| formula | symmetry | system | functional | remark | result |
|---|---|---|---|---|---|
| Sr4Sn3O10 in the Ruddlesden-Popper structure | - | unstressed P21/c phase, ideal Ruddlesden-Popper setting with a ≤ b | DFT-LDA | this method missed its lab check; the Ruddlesden-Popper cell can't hold tilts that may lower it | lattice constant a 4.016 Å; lattice parameter b 4.016 Å; length of lattice vector c 28.427 Å; V_cell/Z 229.19 Å^3 |
| antiferrodistortive STO | - | aluminum at the titanium position neighboring an oxygen vacancy, charge +2, spin 1/2, on the O site with 4 Sr and 2 Ti at a mean 2.49 Å, about C1 symmetry, nucleus: Sr with 11 O at 2.63 to 2.88 Å, 2.78 Å from the atom with the most spin, mean of 2 alike | HSE06 hybrid DFT | some of the distortion may be the host's own | ⁸⁷Sr quadrupolar coupling constant C_Q 17.3 MHz; quadrupolar asymmetry parameter η_Q 0.84; integrated spin magnetization in the atom's Voronoi volume 0.000 electrons; s-projected spin magnetization within the atom's PAW sphere -0.001 electrons |
| amorphous Ga2O3 | - | Ga atom (with a share of the trapped electrons; neighbours O at 1.89, 1.90 and 1.90 Å; nearest metal Ga at 2.44 Å; 3.6 Å from the defect) at interstitial H (charge -1; as a hydroxyl; nearest metals Ga at 2.4 Å, Ga at 2.5 Å, Ga at 2.6 Å, Ga at 2.6 Å and Ga at 2.9 Å) | LAK ΔSCF on r²SCAN geometries | not checked against measurements; a learned potential made the glass; metals trap two of the electrons; includes a lasting rearrangement of the glass; without the cell's charged background, about 0.2 eV higher per unit of positive charge | Ga 2p core-level binding energy shift relative to the Ga average in the defect-free film -0.08 eV |
| a-InGaZnO (In:Ga:Zn = 2:1:2) with one O atom replaced by Cl | - | charge +1, as a chloride ion, with Cl bonded to In at 2.59 Å, Zn at 2.66 Å, Zn at 2.74 Å, In at 2.76 Å | r2SCAN meta-GGA | a learned potential made the glass | highest local vibrational mode frequency of the defect (harmonic, frozen host) 227 1/cm; Bader charge on that Cl atom -0.66 e |
| trigonal ditantalum nitride | P-3m1, No. 164 | suspended (01-11)-oriented film, 1.87 nm in thickness,, 24 atomic planes, both surfaces ending in Ta 0.18 Å above the adjacent N plane as cut | RPBE on rescaled r²SCAN geometries | this method missed its lab check on elements' work functions | WF 3.66 eV |
| bare AlN (10-10) substrate | - | Al atom (bonded to 2 C, and to N of the surface) of intact adsorbed AlEt3, adsorption density 1.08 nm⁻² | r²SCAN ΔSCF on r²SCAN+rVV10 geometries | not checked against measurements; partly dissociated, with a bond stretched by over 18%; at best metastable, as a reacted form is lower | Al 2p3/2 BE shift vs. Al bonded to 3 C in AlEt3(g) -0.74 eV; initial-state part of the Al 2p3/2 shift (relative to Al bonded to 3 C in gaseous AlEt3) 0.66 eV; final-state (screening) part of the Al 2p3/2 shift (relative to Al bonded to 3 C in gaseous AlEt3) -1.40 eV |
| HCOOH* → HCOO* + H* on Rh(111) precovered with 9.9 F/nm² | - | periodic surface cell of 1.01 square nanometres | harmonic transition-state theory on optB88-vdW//rev-vdW-DF2 | the same calculation in rev-vdW-DF2 missed its lab check on clean surfaces' barriers; the barrier may be too high, as the path starts above the reactants' lowest state; any barrier to entering the layer is left out | log10(reaction probability per collision from the gas) at 300 °C, site blocking by the layer ignored -4.4 |
| uncovered Ta(110) surface | - | reaction Co(C5H5)(CO)* → Co(C5H5)* + CO* (further dissociation; following CoCp(CO)2 → Co(C5H5)(CO)* + CO*; the grafted Co is bonded to four Ta of the surface), 1.23 nm² simulation cell | RPBE//r²SCAN+rVV10 | not checked against measurements; a structure isn't fully relaxed; its electronic state is in doubt; the saddle may be that of another motion | energy barrier 0.85 eV; ΔE‡_rev 1.05 eV |
| 2H-tungsten disulfide | P63/mmc, No. 194 | nitrogen at the sulfur position neighboring nitrogen at the sulfur position, 2H polytype, at the measured lattice, charge 0, Cs symmetry, local vibrational mode: the 5th highest of 8, shared by the defect's N and N | r2SCAN meta-GGA | - | harmonic vibrational frequency 573 1/cm; harmonic wavenumber ν̃ with both of the defect's nitrogen-14 atoms replaced by nitrogen-15 555 1/cm |
| product complex of the gas-phase protolysis NiCp2 + HBr → NiCpBr + CpH | - | 2S+1 = 3 | ωB97X-D3(BJ) | - | ΔS with respect to the free reactants at 298 K and 1 bar -107.9 J/(mol K); Hirshfeld group charge Q of the atoms originating from the first reactant 0.29 e; net spin population on the first reactant fragment 1.89 |
| (10-14) facet of NiCl2 | - | ligand transfer Cl* + H(Me2amd) → Me2amd* + HCl (Me2amd = N,N'-dimethylacetamidinate), which hands Me2amd to a top Ni atom (originally bonded to 5 Cl), in-plane supercell area: 1.44 nm2 | r²SCAN+rVV10 | the saddle may be that of another motion | Bader charge on the reacting Cl atom in the transition state -0.32 e; Bader charge on the reacting H atom in the transition state 0.35 e |
| MoBr4* + SiCl3* → MoBr3* + SiBrCl3* on Si-terminated h-MoSi2(10-11) | - | - | harmonic transition-state theory on RPBE//rev-vdW-DF2 | the surface itself rearranges | log10 of the site-normalized forward rate constant in s⁻¹ at unit coverages, 200 °C -6.1; log10 of the site-normalized forward rate constant in s⁻¹ at unit coverages, 300 °C -2.8; log10 of the site-normalized forward rate constant in s⁻¹ at unit coverages, 400 °C -0.5; log10 of the site-normalized backward rate constant in s⁻¹ at unit coverages, 300 °C -4.1 |